DFT results

| Compound | Symmetry | System | Functional | M_tot per cell [μ_B] | max. atomic spin moment ms [μ_B] |
|---|---|---|---|---|---|
| triclinic NaBH3 | P-1 | neutral boron self-interstitial, 60-atom supercell | r2SCAN | 1 | 0.074 |